Q: What does r²SCAN+rVV10 give for the Ru(10-10)/1L PtSe2 junction (remark: the sheet didn't stay whole)?
A: The unrelaxed work of separation W_sep is 2.453 J m⁻², the out-of-plane spacing between the 2D layer and the electrode is 1.879 Å, the contact work function is 4.830 eV and the change in vacuum level upon adsorption of the 2D material is 0.315 eV.

Task: estimate the r²SCAN+rVV10 result for the Ir(111)/1L SnO junction.
Answer: unrelaxed work of separation W_sep 2.140 J m⁻², out-of-plane spacing between the 2D layer and the electrode 2.337 Å, contact work function 5.642 eV and change in vacuum level upon adsorption of the 2D material -1.704 eV

Q: What does r²SCAN+rVV10 give for the Tl(10-10)/1L MoS2 junction?
A: The unrelaxed work of separation W_sep is 0.457 J m⁻², the out-of-plane spacing between the 2D layer and the electrode is 2.913 Å, the contact work function is 3.657 eV and the change in vacuum level upon adsorption of the 2D material is 0.832 eV.

Q: What does r²SCAN+rVV10 give for the CuZn(110)/1L SnS2 junction (remark: the sheet didn't stay whole)?
A: The unrelaxed work of separation W_sep is 4.685 J m⁻², the out-of-plane spacing between the 2D layer and the electrode is 1.732 Å, the contact work function is 4.861 eV and the change in vacuum level upon adsorption of the 2D material is 1.044 eV.

Task: estimate the r²SCAN+rVV10 result for the Sb(01-12)/1L α-In2Se3 (octahedral In down) junction.
Answer: unrelaxed work of separation W_sep 0.357 J m⁻², out-of-plane spacing between the 2D layer and the electrode 3.342 Å, contact work function 4.293 eV and change in vacuum level upon adsorption of the 2D material -0.463 eV

Task: estimate the r²SCAN+rVV10 result for the Co(10-10)/1L ZrS2 junction.
Answer: unrelaxed work of separation W_sep 1.689 J m⁻², out-of-plane spacing between the 2D layer and the electrode 1.618 Å, contact work function 4.799 eV and change in vacuum level upon adsorption of the 2D material 0.349 eV

Task: estimate the r²SCAN+rVV10 result for monolayer BiOCl on Sc(0001) (remark: the sheet didn't stay whole).
Answer: unrelaxed work of separation W_sep 5.071 J m⁻², out-of-plane spacing between the 2D layer and the electrode 1.809 Å, contact work function 3.671 eV and change in vacuum level upon adsorption of the 2D material 1.087 eV

Q: What does r²SCAN+rVV10 give for the NbSe2/1L Sb2Te3 junction?
A: The unrelaxed work of separation W_sep is 0.314 J m⁻², the out-of-plane spacing between the 2D layer and the electrode is 3.328 Å, the contact work function is 5.789 eV and the change in vacuum level upon adsorption of the 2D material is -0.801 eV.

Task: estimate the r²SCAN+rVV10 result for the TaN(110)/1L GaS junction (remark: the sheet didn't stay whole).
Answer: unrelaxed work of separation W_sep 2.387 J m⁻², out-of-plane spacing between the 2D layer and the electrode 2.284 Å, contact work function 4.425 eV and change in vacuum level upon adsorption of the 2D material 0.249 eV

Q: What does r²SCAN+rVV10 give for monolayer WSe2 on W(100)?
A: The unrelaxed work of separation W_sep is 1.656 J m⁻², the out-of-plane spacing between the 2D layer and the electrode is 2.39 Å, the contact work function is 4.208 eV and the change in vacuum level upon adsorption of the 2D material is -0.087 eV.

Task: estimate the r²SCAN+rVV10 result for the TiN(110)/1L arsenene junction (remark: the sheet didn't stay whole).
Answer: unrelaxed work of separation W_sep 1.915 J m⁻², out-of-plane spacing between the 2D layer and the electrode 2.416 Å, contact work function 3.090 eV and change in vacuum level upon adsorption of the 2D material 1.176 eV

Task: estimate the r²SCAN+rVV10 result for monolayer MoSe2 on ZrC(100).
Answer: unrelaxed work of separation W_sep 0.574 J m⁻², out-of-plane spacing between the 2D layer and the electrode 3.137 Å, contact work function 4.008 eV and change in vacuum level upon adsorption of the 2D material 0.152 eV